compound & space group & system & method & remark & result \\
\hline
Cu & Fm-3m & freestanding 0.76 nm (110) film, thickness: 6 atomic layers, top-side adsorbate: ordered F at 5.5 atoms/nm², temperature: 300 K, transport direction: [001] & PBEsol on rescaled r2SCAN geometries & not checked against measurements & ballistic conductance per width (Fermi level shifted by -0.2 eV) 6.85 G₀/nm; ballistic conductance per width (Fermi level shifted by -0.1 eV) 7.47 G₀/nm; ballistic conductance per width (Fermi level shifted by +0.1 eV) 8.48 G₀/nm; ballistic conductance per width (Fermi level shifted by +0.2 eV) 7.57 G₀/nm \\
Mo1 P1 & P-6m2 & freestanding 3.98 nm (0001) film, conduction along [1-100] at 300 K, 25 layers of atoms, each face ending in molybdenum & PBEsol + non-self-consistent spin-orbit coupling on rescaled r2SCAN geometries & not checked against measurements & ballistic conductance per width 30.8 G₀/nm; ballistic conductance per cross-sectional area 0.604 ×10¹⁵ S/m²; ratio to the bulk's ballistic conductance per area 0.975; ratio to the bulk's conductivity (at the same constant relaxation time) 0.729 \\
Al1 Ru1 & Pm-3m & freestanding 1.05 nm (110) film, at 300 K, for charge transport in the [001] direction in a slab of 5 atomic planes & r2SCAN & not checked against measurements; magnetic here, unlike the bulk, perhaps spuriously; functionals differ widely on its moments & ballistic conductance per width (Fermi level shifted by -0.2 eV) 16.4 G₀/nm; ballistic conductance per width (Fermi level shifted by -0.1 eV) 15.6 G₀/nm; ballistic conductance per width (Fermi level shifted by +0.1 eV) 13.6 G₀/nm; ballistic conductance per width (Fermi level shifted by +0.2 eV) 12.4 G₀/nm \\
Ir & Fm-3m & free-standing 1.78 nm thick (111) film, 8 atomic layers, with 7.8 H atoms/nm² adsorbed in an ordered layer on the top face, 300 K, current along [10-1] & PBEsol on rescaled r2SCAN geometries & not checked against measurements & ballistic conductance per width (Fermi level shifted by -0.2 eV) 34.1 G₀/nm; ballistic conductance per width (Fermi level shifted by -0.1 eV) 33.3 G₀/nm; ballistic conductance per width (Fermi level shifted by +0.1 eV) 31.7 G₀/nm; ballistic conductance per width (Fermi level shifted by +0.2 eV) 33.7 G₀/nm \\